compound	symmetry	case	functional	remark	result
gas-phase reaction BiMe2(iBu) → BiMe2 + iBu	-	-	a collision-limit estimate on r2SCAN-D4//PBE0-D3(BJ)	not checked against measurements	log₁₀ of the upper-bound high-pressure-limit rate coefficient in s⁻¹ at 200 °C -0.5; log₁₀ of the upper-bound high-pressure-limit rate coefficient in s⁻¹ at 300 °C 3.1; log₁₀ of the upper-bound high-pressure-limit rate coefficient in s⁻¹ at 400 °C 5.5
yttrium-doped ZrO2 in the polar Pca2_1 phase, Y on 6.25% of cation sites with compensating V_O on 1.56% of O sites	-	(111) film, +1% biaxial strain, Zr30Y2O63 SQS cell, single domain, axis 1 = long axis, axis 3 ∥ P (fluorite reference)	DFT (PBEsol)	not checked against measurements	effective thin-film piezoelectric coefficient d33,f (substrate-clamped, along the surface normal) -0.25 pm/V
H elimination from adsorbed cyclo[CH2CH2CH2CH2CHCH] to adsorbed cyclo[CH2CH2CH2CHCHCH] plus adsorbed H on the Al-terminated Al3Ti(110) surface	-	-	harmonic transition-state theory on optB88-vdW//rev-vdW-DF2	the same calculation in rev-vdW-DF2 missed its lab check on barriers; a lower minimum than the products' lies just after the saddle	log₁₀(k_−1/s⁻¹), reverse step, per site with θ = 1 for each reacting adsorbate, T = 300 °C 5.0
added Cu atom in a-MgAl2O4	-	charge q = +1, E_F − E_VBM = E_g/2, mean of the per-cell minimum-energy sites	r2SCAN+rVV10 on r2SCAN geometries	not checked against measurements; a learned potential made the glass	solution energy with respect to elemental bulk Cu 1.24 eV; E_sol vs. isolated Cu atom -2.89 eV
Hf	P63/mmc	Cu on Hf's site	DFT (r2SCAN)	-	magnetic moment on the Cu atom 0.0 Bohr magnetons; defect relaxation volume -10.3 Å^3; minimum Cu-Hf distance 3.06 angstrom
gaseous LaCp	-	name: (cyclopentadienyl)lanthanum	binary-encounter-Bethe (BEB) theory on Hartree-Fock orbitals with an ωB97M-V threshold	not checked against measurements; its ionization threshold is unsure; Hartree-Fock's electronic state may differ from DFT's; a ground state's spin is unsure; spin-contaminated	σ_ion (total, electron impact, 8 eV) 4.11 Å²; σ_ion (total, electron impact, 10 eV) 6.24 Å²; σ_ion (total, electron impact, 12 eV) 8.14 Å²; σ_ion (total, electron impact, 15 eV) 10.3 Å²; σ_ion (total, electron impact, 20 eV) 13.4 Å²; σ_ion (total, electron impact, 30 eV) 17.1 Å²
α-cristobalite SiO2(101) with 4.9 single Si-OH groups per nm²	-	reaction O-H* + SiH2I2 → O-SiH2I* + HI (first ligand exchange), in-plane supercell area 1.63 nm²	rev-vdW-DF2//r2SCAN+rVV10	r2SCAN+rVV10 missed its lab check on barriers	E_a from the adsorbed state 0.67 eV; transition state energy with respect to the isolated reactants 0.23 eV; reverse reaction barrier relative to the adsorbed product state 0.79 eV; overall energy barrier including desorption (largest rise from any state to a later one) 0.67 eV
the aqueous conversion of [MoO2(C4H4O6)(OH)(H2O)]⁻ (distorted octahedral, singlet, ligand bound by 1 alcohol O and 1 carboxyl O, protonated at alcohol O and carboxyl O) to [MoO2(C4H4O6)(OH)]⁻ (square pyramidal, singlet, ligand bound by 1 alcohol O and 1 carboxyl O, protonated at alcohol O and carboxyl O)	-	balanced by liquid water; ligand, in any protonation state: L-tartrate	ωB97M-V/SMD//B3LYP-D4 with no outer waters	not checked against measurements	ΔG⦵ at 25 °C -6.6 kJ/mol
zeta-Nb2O5	-	interstitial phosphorus	r2SCAN with HSE06 band edges	a lower state may be missing; an unsure finite-size correction; the host's gap is unsure; the carriers probably lie mostly on the host's atoms	(5+/4+) defect level above the top of the valence band 3.13 eV; (5+/4+) defect level below the bottom of the conduction band 0.93 eV
a single Cr adatom on Mo(110)	-	-	DFT (PBEsol)	the same calculation in r2SCAN+rVV10 missed its lab check on metal adatoms; functionals disagree on its spin	adatom adsorption energy E_ads (gas-phase atom as zero, negative if bound) -3.441 eV
isolated neutral Sb–W atom pair	-	classical trajectories on the repulsive branch of the lowest potential curve found, at the stated c.m. energy	scalar-relativistic r2SCAN	not checked against measurements	MTCS at 100 eV 5.69 Å²; MTCS at 300 eV 3.66 Å²; MTCS at 1000 eV 2.09 Å²; MTCS at 3000 eV 1.18 Å²
dimethylaluminum chloride on clean GaN(10-10)	-	molecular adsorbate, areal density 1.01 nm⁻²	RPBE-D3//r2SCAN+rVV10	not checked against measurements; counts from the monomer, though the vapour can be largely dimers; at best metastable, as a reacted form is lower in r2SCAN+rVV10	adsorption energy, negative when adsorption is favourable -2.57 eV